DFT results

- ordered NbSe0.75S1.25 [Cm]: optB88-vdW (remark: doubtful: it includes the strain energy of another functional's geometry) E_mix (ref. NbSe2 and NbS2, both P-3m1) -0.166 meV/atom